crystal, space group, system, method, remark, N(E) within ~0.4 eV of E_F [states/eV per atom]
YPtPdIn, P63mc, "neutral Pd vacancy, 32-atom cell", r2SCAN+SOC, -, 0.531
rhombohedral ordered In0.2Ga0.8P0.4Sb0.6, "R3m, rhombohedral", "neutral point defect P_i, 30-atom simulation cell", HISS, -, 0.095
monoclinic ordered Mg0.75Zn0.25Pt, "C2/m, monoclinic", "point defect In_Mg (next to 8 Pt and 4 Zn), 1 in every 12 substituted", r2SCAN+rVV10+SOC, doubtful, 0.236
Ti3In2Se6, C2/m, -, r²SCAN, -, 0.630